pristine monoclinic ZrO2(-111), surface Zr atom (bonded to 6 O, and to Cl of the adsorbate; 1.3 Å below the adsorbate-free surface's top heavy atom; one of 2 alike) beside reacted SiH3Cl (split into SiH3 (on O) and Cl (on Zr)), adsorption density 0.75 nm⁻²
functional: HSE06 ΔSCF on r²SCAN+rVV10 geometries
remark: its lab check passed, but had no case like this; its calibration, in a metal, may not carry over; other products may be lower; less sure for a transition metal in a compound
Zr 3d5/2 core-level binding energy (CLBE, from the surface's pre-adsorption vacuum level, aligned to one measured peak): 186.83 eV